Relaxed structures from a DFT study of the gas-phase ligand exchange NbF5 + GeH4 → NbHF4 + GeH3F

They can include metastable forms and fragments. Learned potentials proposed many of the starting structures.

The products' complex (5 F, 1 Ge, 4 H and 1 Nb atoms, singlet), relaxed in ωB97X-D3(BJ):
11
pbc="F F F"
Nb -0.748 -1.357 0.356
F 0.426 0.183 -0.887
F -0.48 0.192 1.412
F -2.263 -0.647 -0.475
F 0.931 -2.057 0.784
F -1.674 -2.686 1.223
Ge 0.954 1.823 -0.35
H 1.677 2.304 -1.609
H -0.33 2.586 -0.053
H -0.372 -1.927 -1.236
H 1.88 1.586 0.835
